Calculations on a Mg dopant on an In site (Mg(In)) in bixbyite diindium trioxide (charge 0, spin 1/2, on the In site with 6 O at a mean 2.19 Å, about C2 symmetry, nucleus: In with 6 O at 2.17 to 2.23 Å, 2.23 Å from the atom with the most spin, mean of 2 alike) with PBEsol on HSE06 geometries (remark: a lower, rearranged state exists) yield an e²Qq/h of ¹¹⁵In of 144 MHz and a spin density integrated over the atom's Voronoi cell of -0.003 electrons.